First-principles data

Crystal  Symmetry  System  Theory  Remark  Result
W  Pm-3n  Ti substituting for W (14-fold site), 6.25% Ti  TASK  -  density of states within about 0.4 eV of the Fermi energy 0.467 states/eV per atom
YRhGe  Pnma  -  LDA  -  density of states within about 0.4 eV of the Fermi energy 0.546 states/eV per atom
Sn$_{4}$CrSe$_{8}$  R$\bar{3}$m  neutral point defect $\mathrm{V_{Se}}$ (3-fold site), simulation box of 26 atoms  PBEsol  -  density of states within about 0.4 eV of the Fermi energy 0.263 states/eV per atom; spin polarization P close to the Fermi level 14.61 %; total spin magnetic moment of the cell 4.133 μ_B; largest local spin magnetic moment μ$_{spin}$ 2.459 μ_B
InWBa$_{2}$O$_{6}$  Fm$\bar{3}$m  -  HSE06  doubtful: the run may have ended in a false, metastable or unconverged electronic or spin state  density of states within about 0.4 eV of the Fermi energy 0.367 states/eV per atom
PtCaGe  P31m  neutral point defect $\mathrm{Pt_{i}}$, simulation box of 27 atoms  HSE06  -  density of states within about 0.4 eV of the Fermi energy 0.264 states/eV per atom
L12 Pt$_{3}$Fe  Pm$\bar{3}$m  point defect $\mathrm{Zr_{Fe}}$, 1 out of 8  TM  not the ground state  density of states within about 0.4 eV of the Fermi energy 0.935 states/eV per atom; spin polarization P close to the Fermi level -32.73 %; total spin magnetic moment of the cell 31.86 μ_B; largest local spin magnetic moment μ$_{spin}$ 3.369 μ_B
AuCa$_{2}$Ge$_{2}$  C2/m  point defect $\mathrm{Ti_{Ca}}$ (11-fold site), 1 out of 12  BEEF-vdW  -  density of states within about 0.4 eV of the Fermi energy 0.343 states/eV per atom
Bi$_{3}$SbSeTe$_{5}$  Imm2  -  r2SCAN  -  density of states within about 0.4 eV of the Fermi energy 0.554 states/eV per atom
Ti$_{3}$Se$_{2}$  I4/mmm  point defect $\mathrm{Te_{Se}}$, 1 out of 10  HISS  -  density of states within about 0.4 eV of the Fermi energy 0.372 states/eV per atom
Ag$_{2}$AuPd$_{5}$  Pbam  neutral point defect $\mathrm{V_{Ag}}$, simulation box of 32 atoms  PBEsol  -  density of states within about 0.4 eV of the Fermi energy 0.937 states/eV per atom
TiRhCu4  F-43m  neutral Ti-on-Rh antisite, 24-atom cell  LDA  -  density of states within about 0.4 eV of the Fermi energy 0.810 states/eV per atom
Al$_{3}$Cu$_{2}$  P$\bar{3}$m1  -  optB86b-vdW  -  density of states within about 0.4 eV of the Fermi energy 0.270 states/eV per atom
GaHf$_{2}$C  P6$_{3}$/mmc  point defect $\mathrm{In_{Ga}}$, 1 out of 8  r2SCAN+SOC  -  density of states within about 0.4 eV of the Fermi energy 0.282 states/eV per atom
RuMgAs  P$\bar{6}$2m  -  PBEsol  -  density of states within about 0.4 eV of the Fermi energy 0.472 states/eV per atom
ZrIrPtZn  I-4m2  Nb substituting for Zr, 1 in 8  HSE06  -  density of states within about 0.4 eV of the Fermi energy 0.255 states/eV per atom
MoV$_{3}$O$_{6}$  R3  -  LDA  doubtful  density of states within about 0.4 eV of the Fermi energy 0.633 states/eV per atom; spin polarization P close to the Fermi level 48.57 %; largest local spin magnetic moment μ$_{spin}$ 1.290 μ_B
Nb$_{2}$C  P$\bar{3}$m1  point defect $\mathrm{Sn_{Nb}}$, 1 out of 18  HSE06  -  density of states within about 0.4 eV of the Fermi energy 0.280 states/eV per atom
Al$_{6}$Cu$_{2}$CoRu  P3m1  neutral point defect $\mathrm{V_{Al}}$ (site 4 of 6), simulation box of 40 atoms  AM05  -  density of states within about 0.4 eV of the Fermi energy 0.411 states/eV per atom
ζ-Sn$_{3}$Cu$_{10}$  P6$_{3}$/m  point defect $\mathrm{Mn_{Cu}}$ (site 1 of 4), 1 out of 20  LDA  -  density of states within about 0.4 eV of the Fermi energy 0.294 states/eV per atom; spin polarization P close to the Fermi level -23.07 %; total spin magnetic moment of the cell 3.658 μ_B; largest local spin magnetic moment μ$_{spin}$ 3.355 μ_B
FeAl3Si2  Pbcn  Ga substituting for Si, 1 in 8  r2SCAN+rVV10  -  density of states within about 0.4 eV of the Fermi energy 0.247 states/eV per atom
ZrTi$_{3}$O  Pm$\bar{3}$m  -  TM  -  density of states within about 0.4 eV of the Fermi energy 0.889 states/eV per atom
AlB2-type YB$_{2}$  P6/mmm  point defect $\mathrm{Ti_{Y}}$, 1 out of 8  HSE06  -  density of states within about 0.4 eV of the Fermi energy 0.241 states/eV per atom
Al$_{3}$AuPt$_{2}$Zr$_{3}$  P31m  neutral point defect $\mathrm{Au_{Al}}$, simulation box of 54 atoms  HSE06  -  density of states within about 0.4 eV of the Fermi energy 0.435 states/eV per atom
AuNbZr$_{2}$  P4/mmm  neutral point defect $\mathrm{V_{Nb}}$, simulation box of 32 atoms  HSE06  -  density of states within about 0.4 eV of the Fermi energy 0.852 states/eV per atom
ordered PdIn$_{0.5}$Ga$_{0.5}$  P6$_{3}$/mmc  point defect $\mathrm{Sn_{In}}$, 1 out of 8  r2SCAN  -  density of states within about 0.4 eV of the Fermi energy 0.269 states/eV per atom
MoSi2-type AlAu$_{2}$  -  point defect $\mathrm{Sn_{Al}}$, 1 out of 16  MS-B86bl  -  density of states within about 0.4 eV of the Fermi energy 0.235 states/eV per atom
PtHf$_{10}$Sb$_{5}$  C2  neutral point defect $\mathrm{V_{Hf}}$ (15-fold site), simulation box of 32 atoms  HSE06  -  density of states within about 0.4 eV of the Fermi energy 0.520 states/eV per atom
hP12-WB$_{2}$  -  point defect $\mathrm{Co_{W}}$, 1 out of 16  PBEsol  -  density of states within about 0.4 eV of the Fermi energy 0.295 states/eV per atom
LaCaN$_{4}$  C2  neutral point defect $\mathrm{N_{i}}$, simulation box of 24 atoms  TM  -  density of states within about 0.4 eV of the Fermi energy 0.441 states/eV per atom
Nb$_{2}$V$_{2}$C$_{3}$Si  P3m1  point defect $\mathrm{Ta_{V}}$ (site 3 of 4), 25% Ta substitution  MS-PBEl  -  density of states within about 0.4 eV of the Fermi energy 0.472 states/eV per atom
AlGa$_{2}$Pt$_{4}$Sr  R$\bar{3}$m  point defect $\mathrm{Na_{Sr}}$, 1 out of 4  PBEsol  -  density of states within about 0.4 eV of the Fermi energy 0.365 states/eV per atom
IrAg$_{2}$F$_{6}$  P$\bar{3}$1m  point defect $\mathrm{Pb_{Ag}}$, 16.7% Pb substitution  PBEsol  -  density of states within about 0.4 eV of the Fermi energy 0.651 states/eV per atom; spin polarization P close to the Fermi level -33.36 %; total spin magnetic moment of the cell 1.998 μ_B; largest local spin magnetic moment μ$_{spin}$ 0.362 μ_B